Simulation summary

formula & symmetry & functional & formation energy per atom [eV/atom] & expt. \\
\hline
Co3Ni4Al4 intermetallic & P3m1 & DFT (LDA) & -0.38 & - \\
Zr2SiGeO8 & Pmmm & DFT (PBEsol) & -2.69 & - \\
HfTaNb2Si8 (hafnium tantalum niobium silicide) & Imm2 & MACE-MPA-0 (machine-learned potential) & -0.45 & - \\
PbHgSSe & Pmm2 & PET-OMat-S (machine-learned potential) & -0.24 & - \\
TiWCP & P-6m2 & optB86b-vdW & -0.68 & - \\
MgAl2S2Se2 & C2 & PET-OMat-S (machine-learned potential) & -1.09 & - \\
GeSi4C5 & P3m1 & DFT (PBEsol) & -0.13 & - \\
Sn4AlInN2 (tin aluminum indium nitride) & P-6m2 & DFT (r2SCAN) & 0.39 & - \\
cubic Laves phase Al2La & Fd-3m & DFT (PBEsol) & -0.51 & formation enthalpy = -36.1 kcal/mol, or -0.522 eV/atom (298 K) \\
WSiC2 & R3m & DFT (PBE) & 0.28 & - \\
AgInOSe & I2_12_12_1 & DFT (PBE) & -0.60 & - \\
ZrSiC2 & P63mc & DFT (PBE) & -0.01 & - \\